crystal; symmetry; system; functional; remark; result
AlICl6; P2_1; Be-on-Al substitution; r2SCAN+rVV10 with HSE06 band edges; further charges may be stable; "trap level Et − Ev (0/1-) 1.75 eV; trap depth Ec − Et (0/1-) 1.67 eV"
GaAl2N3; Cc; Al interstitial; HSE06; -; "trap level Et − Ev (3+/1+) 3.44 eV; trap depth Ec − Et (3+/1+) 1.13 eV; trap level Et − Ev (1+/0) 4.15 eV; trap depth Ec − Et (1+/0) 0.42 eV"
α-quartz GeO2; P3121; N on O's site next to a vacancy of O; r²SCAN; "N_O–v_O(+2) has rearranged away from the named sites; a lower state of N_O–v_O(+2) may be missing; N_O–v_O(+1) has rearranged away from the named sites"; trap level Et − Ev (2+/1+) 0.17 eV
La4Si2O7Se3; I4_1/amd; vanadium-on-La substitution, site multiplicity 16, Wyckoff letter h, frac. coords 0 0.01 0.33; HSE06; -; "trap level Et − Ev (0/1-) 0.88 eV; trap depth Ec − Et (0/1-) 2.45 eV; trap level Et − Ev (1-/2-) 3.31 eV; trap depth Ec − Et (1-/2-) 0.02 eV"
BaY2O4; Pnma; O vacancy, 4c site (0.07, 0.25, 0.57); HSE06; further charges may be stable; "trap level Et − Ev (2+/1+) 3.10 eV; trap depth Ec − Et (2+/1+) 1.75 eV; trap level Et − Ev (1+/0) 4.23 eV; trap depth Ec − Et (1+/0) 0.62 eV"
alpha-SnO; -; Cl-on-O substitution; HSE06; further charges may be stable; "trap level Et − Ev (1+/0) 0.30 eV; trap depth Ec − Et (1+/0) 0.01 eV"
Hg2ZnS3; Cmc2_1; Eu-on-Hg substitution; r2SCAN with HSE06 band edges; -; "trap level Et − Ev (1+/0) 0.22 eV; trap depth Ec − Et (1+/0) 1.03 eV"
Ag3InGa2Se6; I-4; Ga vacancy, Wyckoff site 2b, x = 0, y = 0, z = 0.5; r2SCAN+rVV10 with HSE06 band edges; -; "trap level Et − Ev (1-/2-) 0.78 eV; trap depth Ec − Et (1-/2-) 0.48 eV; trap level Et − Ev (2-/3-) 1.09 eV; trap depth Ec − Et (2-/3-) 0.18 eV"